crystal  space group  system  functional  remark  IP [eV]
CBiO3  R-3m  2D sheet, 2L  LDA  -  5.73
ZrSnS4  -  2D sheet  PBEsol  -  6.52
CsRb4Br5  I4/mmm  (110) surface, 13.9 Å film  HSE06  -  6.49
germanium(II) sulfide  -  2D sheet  r2SCAN  doubtful  6.74
CdGa4Bi4S  R3m  (010) surface, film 8.9 angstroms in thickness  HSE06  -  4.61
SiSn  P63mc  (11-20) surface, H-terminated 8.4 Å slab  HSE06  -  5.13
K2NaGaAs2  -  thin film exposing the (010) face, thickness ≈ 7 Å, Rb substituted for the outermost K  PBEsol+D3(BJ)  -  1.94
SrZn2As2  I4/mmm  (100) surface, film 8.0 angstroms in thickness  PBEsol  -  3.74